Computed values

C10H16ClNO4 in P21/m was studied in r²SCAN+rVV10, where its V_zz at the N nucleus equals 2.01 ×10²¹ V/m², its quadrupole asymmetry parameter for nitrogen equals 0.18, its magnitude of the N quadrupole coupling constant equals 0.993 MHz, its highest pure quadrupole resonance frequency of nitrogen equals 0.790 MHz, its V_zz at the Cl nucleus equals -0.79 ×10²¹ V/m² and its quadrupole asymmetry parameter for chlorine equals 0.12.

monoclinic B2Na5O13P3 in P2_1 was studied in r²SCAN, where its electron effective mass perpendicular to the ab plane equals 0.52 mₑ, its b-axis electron effective mass equals 0.54 mₑ and its effective mass of electrons along the crystallographic a axis equals 0.58 mₑ.

tetragonal AlRu2Zr in P4/mmm was studied in r²SCAN, where its Ru 4d PDOS per atom integrated over occupied states equals 7.5, its occupied Ru 4d band center relative to the Fermi level equals -2.09 eV, its Zr 4d PDOS per atom integrated over occupied states equals 2.9, its occupied Zr 4d band center relative to the Fermi level equals -2.53 eV, its Al 3p PDOS per atom integrated over occupied states equals 2.0 and its occupied Al 3p band center relative to the Fermi level equals -3.34 eV.

tetragonal Al2AuPd4Y in I4/mmm was studied in r²SCAN, where its real part of the dielectric function at 633 nm equals 1.4 and its imaginary permittivity ε″ at 633 nm equals 17.

tetragonal Ge2LaRh2 in P4/nmm was studied in r²SCAN, where its spectral width of the hyperbolic regime equals 0.00 eV and its average interband contribution to Im(ε) in the 800–2500 nm range equals 40.

hexagonal AuSrZn in P-6m2 was studied in r²SCAN, where its worst-axis resistivity scaling figure of merit ρ_0 × λ equals 20.0 ×10⁻¹⁶ Ω m².

monoclinic NSe2Ti6 in C2/m was studied in r²SCAN, where its calculated energy band gap equals 0.00 eV.

monoclinic CrCuO8W2 in C2/c was studied in r²SCAN+U, where its hull distance equals 28 meV/atom and its calculated density equals 7.85 g/cm^3.

Within r²SCAN, monoclinic O6TlV2 in C2/m is found to have an average Bader volume per Tl atom of 19.7 Å^3, an average Bader volume per V atom of 7.3 Å^3 and an average Bader volume per O atom of 15.9 Å^3.

Within HSE, Ba3Cr2NpO9 in P-3m1 is found to have a calculated direct band gap of 2.73 eV.

Within r²SCAN + SOC, monoclinic BLiNa2O3 in C2 is found to have a magnitude of the valence-band spin splitting of 0.00 meV and a magnitude of the conduction-band spin splitting of 0.00 meV.

Within r²SCAN, trigonal B2CdFKO6Zn2 in P-31c is found to have a K 3p PDOS per atom integrated over occupied states of 6.0, an occupied K 3p band centre relative to the VBM of -11.80 eV, a Cd 4d PDOS per atom integrated over occupied states of 9.9, an occupied Cd 4d band centre relative to the VBM of -6.02 eV, a Zn 3d PDOS per atom integrated over occupied states of 9.9 and an occupied Zn 3d band centre relative to the VBM of -4.24 eV.